At the rev-vdW-DF2//r2SCAN+rVV10 level, (dimethylamino)trimethylsilane adsorbed on amorphous SiO2 with 4.1 Si-CH3 groups/nm² (1.45 nm² of surface per supercell) (remark: not checked against measurements; one patch of a glass that a learned potential made; the slab may have a lower form) shows a molecular adsorption energy (negative if bound) of -0.58 eV.
According to optB86b-vdW, multilayer WSe2 (layers: 5, stacking: AbA BaB AcA BaB AbA) (stacking sequence read from the bottom up, capital letters denote anions) (remark: not checked against measurements) has a calculated band gap of 1.1 eV.
At the DD-PBE0 on HSE06 geometries level, Mn(Si) in β-silicon nitride (charge +1, spin 1, about Cs symmetry, nucleus: Si with 4 N at 1.72 to 1.77 Å, 3.11 Å from the atom with the most spin, mean of 2 alike) shows a net spin on the atom (in its Voronoi cell) of 0.007 electrons.
According to rev-vdW-DF2 on r2SCAN+rVV10 geometries, the reaction Hf-O + H2O → Hf-OH + H-O of one molecule with one Hf-O bond in HfSiO4 in the amorphous state (reaction at Hf in 6-fold O coordination, cleaving a representative 1.98 Å bond to O that links 1 Si and 1 Hf at an angle of 134°) (remark: barely checked against measurements; a learned potential made the glass; other bonds change too; probably about 0.2 eV too low, to judge by coupled cluster on molecules; the search is unsure in glasses with a metal; the attacked bond doesn't fully break) has a transition-state energy (relative to the free gas and the empty glass) of 0.52 eV.
According to r2SCAN+rVV10, single K atom on free-standing monolayer 1H-WS2 with one S of the top layer substituted by O (as adsorbed, incident from above, supercell with 81 atoms in the sheet) (remark: the spin state depends on the k-mesh) has a highest filled level relative to the vacuum (on the atom's side) of -3.27 eV and a lowest empty level relative to the vacuum (on the atom's side) of -3.21 eV.
According to ωB97M-V//ωB97X-D3(BJ), the gas-phase dissociation Ta(OEt)3⁻ → Ta(OEt)2⁻ + OEt (remark: not checked against measurements; a ground state's spin is unsure; a structure keeps a stray imaginary mode; the ion is at best metastable) has a dissociation energy at 0 K of 4.00 eV.
At the rev-vdW-DF2//PBE0-D3(BJ) level, the gas-phase reaction Al(CH3CH(CH2)CH3)3 → Al(CH3CH(CH2)CH3)2(CH3) + CH3CHCH2 (remark: the same calculation in ωB97M-V missed its lab check on main-group barriers) shows an activation enthalpy at 298 K (one step) of 130.3 kJ/mol.
At the B3LYP-D4/C-PCM with no outer waters level, the water-solvated [MoF6(H2O)] complex (capped trigonal prismatic, singlet) shows a O-H bond length of the most positive H of 0.976 Å, a zero-point energy of 105.4 kJ/mol and a coordination number of Mo of 7.